Simulation summary

With DFT-r2SCAN, we obtain for a (001)-oriented LiKTe surface in P4/nmm a surface energy σ of 0.2 J/m^2.
With DFT-r2SCAN, we obtain for GaNi2Dy in Pnma an E_f of -0.5 eV atom⁻¹.
Calculations on RhHfLa in P4/nmm with r2SCAN+rVV10 yield a bulk elastic modulus of 94 GPa.
With DFT-r2SCAN, we obtain for a (101)-oriented InPtGe surface in P4/nmm a WF of 4.4 eV.
Calculations on Hf5Bi4 in I4/m with DFT-r2SCAN yield a volume per atom of 26 A^3/atom.
Calculations on a (110)-oriented MnNb surface in Pm-3m (no spin) with DFT-r2SCAN yield a surface energy σ of 3.0 J/m^2.
With DFT-r2SCAN, we obtain for AlCuTeSe in Cc a density ρ of 5.06 g/cc, a formation energy ΔEcp relative to the most competing phases of 16 meV/atom and a cohesive energy (E_coh) of 3.64 eV atom⁻¹.
Calculations on PdCo2 in Pnma with DFT-r2SCAN yield an E_f of 0.0 eV atom⁻¹.
With r2SCAN0, we obtain for PtYF7 in P21 an electronic part of the relative permittivity (εel) of 2.39, a lowest zone-centre optical mode frequency of 66 cm^-1 and a maximum zone-center phonon frequency with LO-TO splitting of 700 cm^-1.
Calculations on Al2Zn2S5 in C2 with DFT-HSE06 yield a magnetic moment per atom of 0.0 μ_B/atom.
With r2SCAN+U, we obtain for FeMnY2O6 in P21/c (temperature: 300) (remark: without scattering by spins) a lattice thermal conductivity along the most conductive direction at 300 K (BTE, r2SCAN+U) of 6.04 W/mK, a directionally averaged isotopically pure lattice thermal conductivity κ_lat at 300 K from the Boltzmann transport equation with r²SCAN+U of 5.82 W/mK, a κph,a (300 K, r2SCAN+U BTE) of 5.90 W/mK, a r2SCAN+U phonon thermal conductivity in the b direction at 300 K from the Boltzmann transport equation of 6.04 W/mK and a r²SCAN+U Boltzmann transport lattice thermal conductivity κ_lat along [001] at 300 K of 5.51 W/mK.
Calculations on SrPrCuSe3 in Pnma with DFT-HSE06 (remark: 4f levels left out) yield a calculated VBM–CBM gap of 1.8 eV.
Calculations on CdCa2N2 in I4/mmm with a fit to the RPA's screening (on r2SCAN's bands) yield an inverse screening length μ of 1.31 Å⁻¹.
With a calculation of effective masses (r2SCAN on HSE06's structure, without spin-orbit coupling), we obtain for C in Fd-3m a splitting between the spin-up and spin-down conduction band minima of 0.00 eV, an energy separation to the next conduction band at the CBM of 3.05 eV, a minimum VB1–VB2 splitting over states near the VBM of 0.00 eV, a hole effective mass in the lightest direction of 0.42 m0, a hole effective mass in the heaviest direction of 0.42 m0 and an energy separation between the VBM and the opposite-spin valence band edge of 0.00 eV. In experiments on it, the hole mass is 0.75 m_e (diamond, 298 K).
With r2SCAN with independent particles and HSE06's gap, we obtain for Cd3Te2Se in Cc a variation of the optical absorption onset with polarisation of 0.05 eV, an ion-clamped dielectric constant within the independent-particle approximation (IPA) of 6.88, a maximum theoretical power conversion efficiency (PCE) of a solar absorber layer 500 nm thick of 30.0 % and an α at λ = 589 nm of 5.19 per μm.
With r2SCAN+rVV10, we obtain for SrHg2Se2S in Cmc21 a magnetic moment per atom of 0.0 μ_B/atom.
With DFT-HSE06, we obtain for La(CN2)Cl in P21/m a calculated minimum direct band gap of 5.05 eV.
With DFT-r2SCAN, we obtain for InTi3C2 MAX phase a volume per atom of 13 A^3/atom.
Calculations on Al2Ca3Sb4 in Pnnm with DFT-r2SCAN yield a magnetic moment per atom of 0.0 μ_B/atom.
With Meep, on r2SCAN, we obtain for FeMn3 in Immm a dense-line contrast of the mask of 92.9 % and a mask-induced best-focus difference between two pitches of 13.1 nm.
Calculations on InSbSe in Pnma with rev-vdW-DF2 yield a volume per atom of 30 A^3/atom.
Calculations on a (211)-oriented Ta3Si2 surface in P4/mbm with DFT-r2SCAN yield a surface energy σ of 2.1 J/m^2.
With HSE06 with independent particles, at long wavelengths, we obtain for ZnAg2GeTe4 in I-4 a static birefringence Δn (HSE06, IPA) of 0.011 and a zero-frequency refractive index n(0) from HSE06 bands in the IPA of 3.00.
With Boltzmann equation in r2SCAN, we obtain for Zn3SeS2 in Cc a highest-to-lowest directional ratio of lattice thermal conductivity κl at 300 K obtained by solving the BTE with r2SCAN force constants of 1.17, a lowest directional κL at 300 K (r2SCAN, phonon BTE) of 16.52 W/mK, an average phonon linewidth-to-frequency ratio at 300 K from the Boltzmann transport equation with r2SCAN of 1.48 % and a direction-averaged lattice contribution to the thermal conductivity at 300 K from Boltzmann transport theory at the r2SCAN level of 17.94 W/mK.
Calculations on a (10-10)-oriented ZnMgTeS surface in P3m1 with DFT-r2SCAN yield a surface energy σ of 0.4 J/m^2.
With DFT-r2SCAN, we obtain for Au2InGa2 in P63/mmc a volume per atom of 20 A^3/atom.
Calculations on zinc-blende beryllium sulfide with DFT-r2SCAN yield a max. principal κL (300 K, BTE, r2SCAN) of 149.96 W/mK.
With r2SCAN+DMFT at 600 K with a fixed double counting, we obtain for Ga2Fe6B in P-62m a visible light transmittance of a 10 nm metal film (DMFT) of 26 %, a PM-phase bandgap Eg in the DMFT calculation of optical spectra of 0.0 eV, a DMFT optical spectral weight below 0.5 eV relative to band theory of 71 %, an α_DMFT(λ = 5000 nm) of 27.2 per μm, a DMFT reflectance at 5000 nm of 83 % and a flat-surface solar absorptivity calculated by DMFT of 41.7 %.
Calculations on InScS3 in R3m with optB86b-vdW yield a density ρ of 3.66 g/cc and a formation energy ΔEcp relative to the most competing phases of 44 meV/atom.
Calculations on In7Pd8Zr in Pm-3m with DFT-r2SCAN yield a calculated VBM–CBM gap of 0.0 eV.
Calculations on Y2SiTe in R-3m (temperature: 300) with Boltzmann equation in the hybrid HSE06 (remark: without scattering by electrons; metallic, and in good metals electrons carry most of the heat; the lattice part leaves out scattering by electrons, so may be too high) yield an average κL at 300 K (HSE06, BTE) of 12.49 W/mK, a smallest principal value of the HSE06 BTE lattice thermal conductivity tensor at 300 K of 12.24 W/mK and a κph anisotropy ratio (max/min, 300 K, HSE06-BTE) of 1.06.
With DFT-r2SCAN, we obtain for BiAsTeSe2 in R3m (remark: the doped crystal may be unstable) a λ (r2SCAN, electron doping of 0.05 e/atom) of 1.21, an Allen-Dynes logarithmic average frequency ωln for n-type doping of 0.05 carriers per atom, calculated with r2SCAN of 8.5 meV, a superconducting critical temperature Tc at an electron doping of 0.05 per atom (anisotropic theory, r2SCAN) of 10.3 K and a r2SCAN superconducting transition temperature at a doping of 0.05 electrons per atom of 9.9 K.